Simulation summary

r2SCAN+rVV10 run on α-cristobalite SiO₂(101) with a single-silanol density of 4.9 nm⁻², gain peak (mostly the twist of CH2 bonded to two C; the lower in wavenumber of 2 such) in the infrared difference spectrum (after less before, reacting groups only, field normal to the surface, 20 cm-1 line width) of the step O-H* + Ir(EtCp)(cod) → O-Ir(cod)* + EtCpH (cod = 1,5-cyclooctadiene), 1.6 nm² cell (remark: such values missed their lab check in r2SCAN+rVV10; the product may have lower forms) finished: harmonic frequency = 1179 cm⁻¹